DFT results

Lu₂NiO₅ in Pnma by r2SCAN+U → average volume per atom 11.7 Å3/atom
MnAl3 in P42/mnm by r2SCAN meta-GGA → modulus of rigidity (G) 70 GPa, Young's modulus 168 GPa